First-principles data

Calculations on CHCHCHCHCCHC* dissociation to CCHCHCHCCHC* + H* at the (111) surface of rhodium with rev-vdW-DF2 (remark: this method missed its lab check) yield an activation energy from the adsorbed reactant of 0.43 eV. With rev-vdW-DF2, we obtain for scission of surface-bound CHNH into surface-bound CH and NH on Ru(10-11) (remark: this method missed its lab check) an activation energy from the adsorbed reactant of 1.01 eV. With RPBE//rev-vdW-DF2, we obtain for the reaction MoCp(CO)(NO)* → MoCp(NO)* + CO* on Mo(321) (remark: the barrier may be far too high, as the path may not begin at the reactant's lowest pose; only an estimate, as no saddle converged; the top lies below the separated reactants or products) an activation energy from the adsorbed reactant of 0.35 eV. With rev-vdW-DF2, we obtain for Cl atom transfer from adsorbed SiClOH to the Si-terminated Mo3Si(110) surface, leaving SiOH* (remark: this method missed its lab check) an activation energy from the adsorbed reactant of 0.37 eV.